Calculated properties

* cubic PtNiHfSc (space group F-43m, cubic): r2SCAN plasma frequency ω_p 5.47 eV, square root of the mean-square Fermi velocity 5.06 ×10⁵ m/s, figure of merit ρ_0λ 8.63 ×10⁻¹⁶ Ω m²
* rhombohedral RhAg2NaF6 (space group R-3, rhombohedral): r2SCAN average atomic basin volume of sodium from Bader analysis 7.5 Å³, average atomic basin volume of silver from Bader analysis 19.2 Å³, average atomic basin volume of rhodium from Bader analysis 11.5 Å³, average atomic basin volume of fluorine from Bader analysis 12.8 Å³